With PBEsol, we obtain for In2CrO6 (P-31m) (-1.5% uniaxial strain along [0001]) an a-axis lattice constant of 5.230 Å, a lattice parameter c of 4.214 Å, a calculated density of 6.281 g/cm^3, an average distance from each atom to its closest neighbor of 1.908 Å, a smallest first-neighbour distance of oxygen of 1.837 Å and a longest O–neighbour distance in the first coordination sphere of 1.837 Å. Calculations on orthorhombic Si2CGe (Pmm2) with PBE yield an a-axis lattice constant of 3.455 Å, a cell length b of 3.582 Å, a lattice parameter c of 5.113 Å, a calculated density of 3.696 g/cm^3 and an average distance from each atom to its closest neighbor of 2.097 Å. With PBEsol, we obtain for tetragonal KLaHf2O6 (P4/mmm) (at 6 GPa) an a-axis lattice constant of 4.018 Å, a lattice parameter c of 8.150 Å, a calculated density of 7.963 g/cm^3, an average distance from each atom to its closest neighbor of 2.174 Å, a smallest first-neighbour distance of hafnium of 2.012 Å and a longest Hf–neighbour distance in the first coordination sphere of 2.063 Å. With PBE, we obtain for CuInTe2 (I-42d) (+1.5% biaxial strain in the (110) plane) an a-axis lattice constant of 6.309 Å, a lattice parameter c of 12.83 Å, a calculated density of 5.642 g/cm^3, an average distance from each atom to its closest neighbor of 2.684 Å, a smallest first-neighbour distance of tellurium of 2.621 Å and a longest Te–neighbour distance in the first coordination sphere of 2.887 Å. In the lab, unstrained CuInTe2 (chalcopyrite, I-42d) shows a = 6.179, c = 12.365 Å (298 K) and a density of 6.1 g/cm³. Calculations on KLaO2 (R-3m) with LDA yield an a-axis lattice constant of 3.663 Å, a lattice parameter c of 18.14 Å, a calculated density of 4.965 g/cm^3, an average distance from each atom to its closest neighbor of 2.517 Å, a smallest first-neighbour distance of potassium of 2.807 Å and a longest K–neighbour distance in the first coordination sphere of 2.807 Å. In the lab, it shows a = 3.7, c = 18.71 Å (α-NaFeO2 type, X-ray powder diffraction) and a density of 4.72 g/cm³ (α-NaFeO2 type, X-ray density). With r²SCAN, we obtain for monoclinic In2GaAs2Sb (Cm) (+0.8% biaxial strain in the (100) plane) an a-axis lattice constant of 14.30 Å, a cell length b of 4.346 Å, a lattice parameter c of 6.166 Å, a calculated density of 5.472 g/cm^3, an average distance from each atom to its closest neighbor of 2.574 Å and a smallest first-neighbour distance of arsenic of 2.462 Å. With PBE, we obtain for orthorhombic Ba3Ti2SnO9 (Pmm2) (-0.8% uniaxial strain along [100]) an a-axis lattice constant of 4.044 Å, a cell length b of 12.18 Å, a lattice parameter c of 4.213 Å, a calculated density of 6.163 g/cm^3, an average distance from each atom to its closest neighbor of 2.131 Å and a smallest first-neighbour distance of tin of 2.022 Å. Calculations on triclinic RbAgIn2Br8 (P-1) (at 2 GPa) with r²SCAN yield an a-axis lattice constant of 6.800 Å, a cell length b of 7.247 Å, a lattice parameter c of 7.260 Å, a calculated density of 5.028 g/cm^3, an average distance from each atom to its closest neighbor of 2.689 Å and a smallest first-neighbour distance of indium of 2.553 Å. Calculations on ZrPtSi2 (Pmn21) (-2.4% biaxial strain in the (010) plane) with PBE yield an a-axis lattice constant of 3.993 Å, a cell length b of 5.985 Å, a lattice parameter c of 5.221 Å, a calculated density of 9.115 g/cm^3, an average distance from each atom to its closest neighbor of 2.574 Å and a smallest first-neighbour distance of zirconium of 2.739 Å. With r²SCAN, we obtain for Co2GeSi (P21) (+0.75% uniaxial strain along [100]) an a-axis lattice constant of 4.511 Å, a cell length b of 4.468 Å, a lattice parameter c of 4.480 Å, a calculated density of 8.041 g/cm^3, an average distance from each atom to its closest neighbor of 2.321 Å and a smallest first-neighbour distance of germanium of 2.352 Å. Calculations on tetragonal CdSbAlS4 (I-4) (at 1.5 GPa) with PBEsol yield an a-axis lattice constant of 5.421 Å, a lattice parameter c of 11.15 Å, a calculated density of 3.947 g/cm^3, an average distance from each atom to its closest neighbor of 2.351 Å, a smallest first-neighbour distance of sulfur of 2.260 Å and a longest S–neighbour distance in the first coordination sphere of 2.639 Å. Calculations on CdZnW2O8 (P2) (+2% uniaxial strain along [010]) with PBEsol yield an a-axis lattice constant of 4.807 Å, a cell length b of 5.959 Å, a lattice parameter c of 4.978 Å, a calculated density of 7.842 g/cm^3, an average distance from each atom to its closest neighbor of 1.894 Å and a smallest first-neighbour distance of cadmium of 2.204 Å. With r²SCAN, we obtain for Ba2TiSnO6 (P4/mmm) (+0.8% biaxial strain in the (001) plane) an a-axis lattice constant of 5.790 Å, a lattice parameter c of 4.057 Å, a calculated density of 6.560 g/cm^3, an average distance from each atom to its closest neighbor of 2.183 Å, a smallest first-neighbour distance of barium of 2.882 Å and a longest Ba–neighbour distance in the first coordination sphere of 2.895 Å. With PBE, we obtain for cubic BaCl2 an a-axis lattice constant of 7.392 Å, a calculated density of 3.425 g/cm^3 and an average distance from each atom to its closest neighbor of 3.201 Å. Experiment gives it a = 7.6 Å (cubic high-temperature, above 920 C). Experiment gives BaCl2 (Pnma) a density of 3.9 g/cm³ (298 K). Calculations on monoclinic Ta3S4 (C2/m) (+2% uniaxial strain along [100]) with PBE yield an a-axis lattice constant of 13.85 Å, a cell length b of 3.230 Å, a lattice parameter c of 6.051 Å, a calculated density of 9.014 g/cm^3, an average distance from each atom to its closest neighbor of 2.487 Å and a smallest first-neighbour distance of tantalum of 2.461 Å. Calculations on rhombohedral InBSb2 (R3m) (at 3 GPa) with r²SCAN yield an a-axis lattice constant of 4.059 Å, a lattice parameter c of 21.03 Å, a calculated density of 6.129 g/cm^3, an average distance from each atom to its closest neighbor of 2.410 Å, a smallest first-neighbour distance of indium of 2.693 Å and a longest In–neighbour distance in the first coordination sphere of 2.765 Å.